Calculated properties

| Crystal | Symmetry | System | Method | Remark | Calculated band gap E<sub>g</sub> [eV] |
|---|---|---|---|---|---|
| rhombohedral CdGeO<sub>3</sub> | R-3c | - | rSCAN | - | 1.76 |
| CuAl3 | P2/c | - | LDA | - | 0.00 |
| orthorhombic Nb<sub>2</sub>Mo<sub>2</sub>CN<sub>2</sub> | Imm2 | - | SG4 | - | 0.00 |
| BaCaPI | R3m | - | AK13 | - | 2.84 |
| rhombohedral In<sub>3</sub>Al<sub>4</sub>P<sub>7</sub> | R3m | - | HISS+SOC | - | 2.23 |
| monoclinic CoAgTe<sub>4</sub> | P2/m | at 1 GPa | TM | - | 0.00 |
| Mg4SeTe3 | I-42m | - | DD-RSH-CAM+SOC | - | 3.43 |
| trigonal WZrS<sub>2</sub>Se<sub>2</sub> | P3m1 | ε<sub>biax</sub> = +1.6% in the (0001) plane, all other strains zero | LDA | - | 0.00 |
| cubic MgScNi<sub>4</sub> | F-43m | - | LDA | - | 0.00 |
| TiZn2Ga | P4/mmm | on the lattice of VZn2Ga | vdW-DF2 | - | 0.00 |
| orthorhombic MgPt<sub>5</sub> | Cmmm | uniaxial strain ∥ [100]: +0.75% | HISS | - | 0.00 |
| orthorhombic B<sub>4</sub>Se<sub>4</sub>Cl<sub>3</sub>F | Amm2 | - | RS-DDH | - | 3.84 |
| Cs4TlI4Cl | I4 | - | HSE06 | - | 4.62 |
| orthorhombic ordered Ge<sub>1.5</sub>Si<sub>1.5</sub>C | Pmm2 | at 3 GPa | GFN1-xTB (tight binding) | - | 0.18 |
| ThNa2Br6 | P-31m | - | SCAN | - | 4.49 |
| WC-type HfS | P-6m2 | - | mBEEF | - | 0.00 |
| rhombohedral Li<sub>3</sub>MoO<sub>3</sub>F<sub>3</sub> | R3 | -2% biaxial strain parallel to (0001) | HSE06 | - | 5.62 |
| orthorhombic Ta<sub>3</sub>MoSnP<sub>3</sub> | Amm2 | - | HSE06 | - | 0.00 |
| monoclinic Mg<sub>3</sub>Zn<sub>3</sub>S<sub>2</sub>Se<sub>4</sub> | Cm | uniaxial strain ∥ [010]: -1% | revPBE0 | - | 3.75 |
| orthorhombic B<sub>3</sub>As<sub>2</sub>Sb | Imm2 | +1.2% biaxial strain parallel to (010) | r2SCANh | - | 1.56 |
| tetragonal Li<sub>2</sub>RbPSe<sub>4</sub> | I-42m | - | HSE06 | - | 2.54 |
| orthorhombic GeSi<sub>5</sub> | Imm2 | using the SnSi<sub>5</sub> cell parameters | GW (G0W0 from r2SCAN) | - | 1.27 |
| tetragonal AgMg<sub>2</sub>GaSe<sub>4</sub> | I-42m | - | r²SCAN | - | 1.99 |
| rhombohedral TiV<sub>2</sub>C<sub>2</sub> | R-3m | - | HSE06 | - | 0.00 |
| orthorhombic Ca<sub>2</sub>MgO<sub>3</sub> | Immm | at 1.5 GPa | vdW-DF-cx | - | 4.18 |
| cubic SrLaCuIn | F-43m | using the SrLaAuIn cell parameters | LDA+SOC | - | 0.00 |
| hexagonal TiSiC<sub>2</sub> | P6<sub>3</sub>mc | - | PBEsol | - | 0.99 |
| HgZn4S2Te3 | R3m | - | MS0 | - | 0.00 |
| Ta3MoO6 | R3 | - | LDA+U | - | 0.00 |
| trigonal NaSrLaBr<sub>6</sub> | P3 | - | PBEsol | - | 3.20 |
| monoclinic ScGaIn<sub>2</sub>S<sub>6</sub> | Pm | - | HSE06 | - | 2.39 |
| TiAlH6 | R-3 | on the lattice of CrAlH6 | HSE06 | doubtful: the run may have ended in a false, metastable or unconverged electronic or spin state | 0.00 |